CaHgF4 (space group P4/nmm) (SL with (m, n) = (2, 2)) was studied in PBEsol, where its electron effective mass m* equals 0.51 m_0.